Compound & Symmetry & Case & Functional & Remark & Result \\
\hline
monoclinic Ti2Pd7 & C2/m & on the lattice of Ti2Ni7 & PBEsol & - & density of electronic states g(E) within roughly 0.2 eV on either side of the Fermi level 0.686 states/eV per atom \\
monoclinic Zr2SnSSe5 & Cm & - & LDA & doubtful: it includes the strain energy of another functional's geometry & E_f -0.99 eV/atom \\